Simulation summary

1. MoWO6 (Cmm2): HSE06 hybrid DFT (remark: doubtful: the cell and its end members may not have kept one structure) enthalpy of mixing ΔH_mix from the P-421m end members WO3 and MoO3 4.628 meV/atom